DFT (r2SCAN) run on tetragonal RuIrO₄ (P-42₁m, tetragonal), neutral iridium vacancy (VIr), 24-atom cell finished: density of states within about 0.4 eV of the Fermi level = 0.537 states/eV per atom
vdW-DF-cx run on TiGe2O6 (C222) finished: energy of formation = -2.14 eV/atom
DFT (PBEsol) run on cubic BaSrScTaO₆ (F-43m, cubic) (remark: doubtful) finished: hole mass (harmonic mean over directions) = 1.254 m_e
DFT-LDA run on MnB2 (P6/mmm), Cr substituting for Mn, 1 in 8 finished: density of states within about 0.4 eV of the Fermi level = 0.381 states/eV per atom, spin polarisation near the Fermi level = -15.41 %, net spin moment of the cell = 0.429 μB, largest spin moment on one atom = 2.002 μB
PBE+D3(BJ) run on monoclinic ordered HfSe₁.₅Te₀.₅ (Cm, monoclinic), two-dimensional crystal, 2 layers finished: cleavage energy = 0.45 J/m2
DFT (PBE) run on orthorhombic TiTa₃NbC₅ (Imm2, orthorhombic) finished: energy of formation = -0.72 eV/atom
DFT (PBEsol) run on orthorhombic TiVSi₄ (F222, orthorhombic) finished: lattice constant a = 4.660 Å, lattice constant b = 8.055 Å, lattice constant c = 8.418 Å, density = 4.438 g/cm³, mean distance to the nearest neighbour = 2.489 Å, shortest distance between two atoms = 2.480 Å
PBE+D2 run on rhombohedral NiClBr (R3m, rhombohedral) finished: net moment = 0.67 μB/atom